monoclinic IrSnSe [P21/c], (100) facet, 11.8 Å film by N12-SX => VBM depth below vacuum 4.19 eV
monoclinic TiRu6Si5 [C2/m], V(Si)[0] (site 3 of 3), 36-atom cell, from the pure elements by PET-OMAD-S (machine-learned potential) => E_f 1.57 eV
tetragonal Zr3SnO8 [I-42m] by LDA => cell volume per atom 11.0 A^3/atom
triclinic ordered HfPtSe1.5Te2.5 [P1] by r²SCAN => electronic density of states near the Fermi level (within about 0.4 eV) 0.170 states/eV per atom
monoclinic SrBiBS4 [C2/m], (110) facet, 11.2 Å film by HSE06 => computed direct band gap 2.890 eV
Rb2NiBr5 [I4mm], (100) surface, 18.6 Å film by HSE06 => total magnetic moment per atom 0.12 Bohr magnetons per atom
Mg3Y2Cu [R-3m], neutral Mg-on-Cu antisite, 24-atom cell by r²SCAN => average outward relaxation of the first-neighbor shell around the defect 0.111 angstrom, largest atomic shift in the host crystal 0.115 angstrom
body-centered cubic V by PBEsol => bulk elastic modulus 196 GPa [experiment: bulk modulus 160 GPa (298 K)]
tetragonal La3Sn4Bi [I4/mcm], Mg(Sn), 1 in 16 by HSE06 => electronic density of states near the Fermi level (within about 0.4 eV) 0.457 states/eV per atom
orthorhombic CuFe2S3 [Pnma] by PBEsol (remark: doubtful: the run may have ended in a false, metastable or unconverged electronic or spin state) => lattice constant a 5.857 angstrom, b-axis lattice constant 9.597 angstrom, cell parameter along the c axis 6.247 angstrom
orthorhombic ordered Hf0.5Ti0.5VO4 [Cmmm], (010) facet, 9.9 Å film by r²SCAN+rVV10 => electronic density of states near the Fermi level (within about 0.2 eV) 0.217 states/eV per atom, near-E_F spin polarization 100 %, highest spin magnetic moment among all atomic sites 1.111 μB
TaIrCo4 [F-43m], Zn substituting for Co, 1 in 16 by HSE06 (remark: doubtful: it includes the strain energy of another functional's geometry) => substitutional energy -0.48 eV
monoclinic ordered GaTe0.5Se0.5 [C2/m] by HSE12 => conduction-band effective mass 0.30 m₀
PdNiP [P4/nmm], (100) surface, 10.7 Å film by PBEsol+DMFT => largest long-lived d-shell local moment in the paramagnetic state 0.050 μB, largest equal-time local magnetic moment of any d shell 1.004 μB, m*/m_band 1.141
orthorhombic La3Zn2Sn2 [Immm], O(i)[0], 35-atom cell by r²SCAN => largest atomic shift in the host crystal 0.254 angstrom
hexagonal Mg3YSc3 [P63/m], (0001) facet, 5.2 Å film by HSE03 => electron work function 3.59 eV